Calculated properties

Crystal & Space group & Case & Functional & Remark & Substitutional energy [eV] \\
\hline
BeZn3Te4 & P-43m & Sb substituting for Te, 1 in 16 & SCAN+rVV10 & doubtful: it includes the strain energy of another functional's geometry & 1.6 \\
BaNi$_{3}$Ge$_{2}$ & P6$_{3}$/mmc & Ga on the Ge site, sublattice concentration 1/12 & DFT (PBEsol) & - & 0.4 \\
diamond cubic Sn & - & substitutional Re dopant, sublattice concentration 1/32 & SG4 & doubtful: it includes the strain energy of another functional's geometry & 4.0 \\
In$_{2}$GaSe$_{2}$S & P3m1 & Br on the Se site (site 2 of 4), sublattice concentration 1/16 & DFT (LDA) & doubtful: it includes the strain energy of another functional's geometry & 0.4 \\
RbKNaSb & F-43m & P on the Sb site, sublattice concentration 1/8 & DFT (PBEsol) & - & 0.9 \\
GaP & - & Br on the P site, sublattice concentration 1/16 & DFT (PBEsol) & - & 2.2 \\
TiCr$_{2}$ & Fd-3m & Ta on the Ti site, sublattice concentration 1/8 & r2SCAN-L & doubtful: it includes the strain energy of another functional's geometry & -0.2 \\
HfSn$_{2}$Pt$_{2}$S$_{10}$ & P3m1 & Al on the Sn site (site 1 of 2), sublattice concentration 1/6 & hybrid DFT (HSE06) & doubtful: it includes the strain energy of another functional's geometry & -0.4 \\
Rb$_{2}$SnAs$_{2}$ & Ibam & Ge on the As site, sublattice concentration 1/12 & DFT (r2SCAN) & - & 1.4 \\
TaSiC$_{2}$ & P-4m2 & Zr on the Ta site, sublattice concentration 1/8 & DFT (r2SCAN) & - & -0.5 \\
AuAgIn$_{4}$ & P4/mmm & Cd on the Ag site, sublattice concentration 1/4 & hybrid DFT (HSE06) & doubtful & 0.2 \\
PbB4O7 & Pmn21 & P substituting for O (site 1 of 4), 1 in 28 & MACE-MPA-0 (machine-learned potential) & - & 7.6 \\
Nb$_{2}$AlC MAX phase & P6$_{3}$/mmc & Pb on the Al site, sublattice concentration 1/8 & DFT (r2SCAN) & - & 1.2 \\
L12 Pt$_{3}$Al & - & Ga on the Al site, sublattice concentration 1/8 & MACE-MPA-0 (machine-learned potential) & - & 1.0 \\
brownmillerite Ca$_{2}$Al$_{2}$O$_{5}$ & - & Ge on the Al site (4-fold site), sublattice concentration 1/8 & DFT (LDA) & doubtful: it includes the strain energy of another functional's geometry & 5.2 \\
Ca$_{2}$MgSi$_{2}$O$_{7}$ & P-42$_{1}$m & Au on the Mg site, sublattice concentration 1/4 & DFT (PBEsol) & - & 7.4 \\